First-principles data

Calculations on the tetragonal yttrium sulfofluoride(100) surface (3.7 Å thick layer) with r2SCAN yield a theoretical minimum direct band gap of 3.769 eV. With HSE06, we obtain for Zn_{Pd} in AgPd2Sc2 [P4/mbm, No. 127] (1 of 12 replaced) a density of states N(E) averaged over approximately EF ± 0.4 eV of 0.540 states/eV per atom. Calculations on Si2CSn [P2/m, No. 10] with PET-OMat-S (machine-learned potential) yield a volume per atom of 18.8 Å3/atom. Calculations on ZnNiPdSr [R3m, No. 160] with r2SCAN yield a lattice constant a of 4.288 angstrom, a c-axis length of 15.60 angstrom, a ρ of 6.381 g cm⁻³, a mean NN distance of 2.602 angstrom and a shortest interatomic contact of 2.486 angstrom. With PBEsol, we obtain for the cadmium monoxide(0001) surface [P63/mmc, No. 194] (7.1 Å thick layer) an E_surf of 0.56 J m-2. As measured, CdO (Fm-3m) has a mean surface energy of 0.5 J/m² (rough surface enthalpy from heat of dissolution of powder, heat of solution calorimetry). Calculations on Co16MoFe [C2/m, No. 12] with HSE06 (remark: doubtful: it includes the strain energy of another functional's geometry) yield a formation energy of -0.01 eV atom⁻¹. Calculations on BaMgBiH [P4/nmm] with HSE06 yield a formation energy of -0.75 eV atom⁻¹. With HSE12, we obtain for As substituting for Ge (next to 4 Ni, 4 Pd and 1 Ti) in TiPdNi2Ge2 [P4mm] (1 in 8) a density of states N(E) averaged over approximately EF ± 0.4 eV of 0.269 states/eV per atom, a near-EF spin polarization of 5.83 %, a net magnetic moment of the simulation cell (spin only) of 7.774 μ_B and a largest single-site spin moment (m_max) of 0.885 μ_B. Calculations on Al4NiLaGe2 [R-3m, No. 166] with r²SCAN+rVV10 yield a theoretical VBM–CBM gap of 0.00 eV. Calculations on ordered ZnS0.25Te0.75 [I-42m, No. 121] with PBEsol yield a compression modulus of 57 GPa. Calculations on Se substituting for P in Cs2PtP2 [C2/c] (1 in 12) with PBE0 yield a theoretical energy of the lowest unoccupied state relative to the highest occupied state of 1.726 eV, a net magnetic moment of the simulation cell (spin only) of 1 μ_B and a largest single-site spin moment (m_max) of 0.273 μ_B. Calculations on Au2W5Ta [P-4m2, No. 115] with r²SCAN+SOC (remark: doubtful: it includes the strain energy of another functional's geometry) yield an alloy formation enthalpy from the Pm-3n parent compounds W3Au and Ta3Au of -7.251 meV atom⁻¹. With r²SCAN+rVV10+SOC, we obtain for Zn_{Ga} (site 5 of 8) in ordered GaP0.25As0.625Sb0.125 [Pm, No. 6] (1 of 16 replaced) (remark: doubtful: it includes the strain energy of another functional's geometry) a ΔE_sub of 0.54 eV. With r2SCAN, we obtain for ordered In0.75Ga0.25P0.25Sb0.75 [R3m, No. 160] a volume per atom of 31.2 Å3/atom. Calculations on a neutral H interstitial in Sc2Pd8Te [P4/mmm] (33-atom cell) with r²SCAN+SOC yield a density of states N(E) averaged over approximately EF ± 0.4 eV of 0.268 states/eV per atom. Calculations on DyCd2 [P6/mmm] with SCAN+rVV10 yield a magnetization M of 1.57 μB per atom. With PBEsol, we obtain for VZr2C [P63/mmc, No. 194] a density of states N(E) averaged over approximately EF ± 0.2 eV of 0.994 states/eV per atom, a near-EF spin polarization of 42.67 % and a largest single-site spin moment (m_max) of 1.104 μ_B. With MACE-MPA-0 (machine-learned potential), we obtain for In3Rb2 [I4/mmm, No. 139] a volume per atom of 38.9 Å3/atom. With MS-B86bl, we obtain for InPd5Se [P4/mmm, No. 123] a theoretical VBM–CBM gap of 0.00 eV. Calculations on Pt substituting for Al in purple plague (AuAl2) [Fm-3m] (1 in 16) with PBEsol yield a ΔE_sub of 0.77 eV. Calculations on Sr2Ir4GeSb3 [P-4m2] with HSE06 (remark: doubtful: the average over energy may be far from the value at the Fermi level itself, and can even change the other way) yield a density of states N(E) averaged over approximately EF ± 0.4 eV of 0.383 states/eV per atom. With PBEsol, we obtain for the (11-20) surface of BaSbAs [P3m1] (14.4 Å film) an E_surf of 0.33 J m-2. With r²SCAN+rVV10, we obtain for the AgCaSr(100) surface [I4mm, No. 107] (9.5 Å thick layer) (remark: doubtful: it includes the strain energy of another functional's geometry) an E_surf of 0.73 J m-2. With PBEsol, we obtain for Ir substituting for Ta in Ta2O5 [Cmmm] (1 in 8) a ΔE_sub of 8.58 eV.